First-principles data

[TM] Mg2Ni3Si (R-3m), uniaxial [0001] strain of -3%, laterally clamped: calculated electronic band gap = 0.0 eV
[PBEsol] Ba4Ta2O9 (P63/m), P = 12 GPa: calculated electronic band gap = 4.1 eV